Q: What does HSE06 give for In4SbTe3S (Cm) (remark: doubtful: it includes the strain energy of another functional's geometry)?
A: The ΔHf is -0.31 eV/atom.

Q: What does SevenNet-l3i5 (machine-learned potential) give for Fe4Ni2InGa (P-4m2) (remark: doubtful: it relaxed to a cell whose proportions differ from the given one's by over 8%)?
A: The ΔHf is -0.06 eV/atom.

Q: What does PET-MAD-S 1.6 (machine-learned potential) give for Hf3Zr3RhSb2 (P-62m)?
A: The ΔHf is -0.72 eV/atom.

Task: estimate the PBEsol result for CoAl2SeO8 (Cmmm).
Answer: ΔHf -1.76 eV/atom